Computed values

the gas-phase reaction InH2(SMe) → InH2 + SMe
functional: ωB97M(2)//PBE0-D3(BJ)
remark: not checked against measurements
bond dissociation enthalpy at 298 K: 306.5 kJ/mol

gas-phase reaction Ti(tBu)4 → Ti(tBu)3 + tBu
functional: PBE0-D3(BJ)
bond dissociation enthalpy at 298 K: 187.5 kJ/mol
reaction entropy at 298 K and 1 bar: 248 J/(mol K)

gas-phase reaction InCl2(hmds) → InCl2 + hmds, hmds: bis(trimethylsilyl)amido
functional: ωB97M(2)//PBE0-D3(BJ)
remark: not checked against measurements
bond dissociation enthalpy at 298 K: 334.1 kJ/mol

gas-phase reaction Hf(NMe2)3(NiPr2) → Hf(NMe2)3 + NiPr2
functional: ωB97M-V//PBE0-D3(BJ)
remark: not checked against measurements
bond dissociation enthalpy at 298 K: 399.7 kJ/mol
Gibbs energy of reaction at 298 K and 1 bar: 338 kJ/mol
Gibbs energy of reaction at 500 K and 1 bar: 295 kJ/mol
Gibbs energy of reaction at 700 K and 1 bar: 253 kJ/mol

gas-phase reaction HfCl3(OEt) → HfCl3 + OEt
functional: PBE0-D3(BJ)
remark: not checked against measurements
bond dissociation enthalpy at 298 K: 493.2 kJ/mol
reaction entropy at 298 K and 1 bar: 175 J/(mol K)

gas-phase reaction Ba(EtCp)2 → Ba(EtCp) + EtCp
functional: r²SCAN-D4//PBE0-D3(BJ)
remark: not checked against measurements
bond dissociation enthalpy at 298 K: 354.6 kJ/mol

the gas-phase reaction PH2(OiPr) → PH2 + OiPr
functional: ωB97M-V//PBE0-D3(BJ)
remark: not checked against measurements
bond dissociation enthalpy at 298 K: 337.9 kJ/mol
Gibbs energy of reaction at 298 K and 1 bar: 288 kJ/mol
Gibbs energy of reaction at 500 K and 1 bar: 253 kJ/mol
Gibbs energy of reaction at 700 K and 1 bar: 219 kJ/mol

gas-phase reaction ZrCl(OH)3 → ZrCl(OH)2 + OH
functional: ωB97M-V//PBE0-D3(BJ)
remark: not checked against measurements
bond dissociation enthalpy at 298 K: 521.6 kJ/mol
Gibbs energy of reaction at 298 K and 1 bar: 479 kJ/mol
Gibbs energy of reaction at 500 K and 1 bar: 451 kJ/mol
Gibbs energy of reaction at 700 K and 1 bar: 425 kJ/mol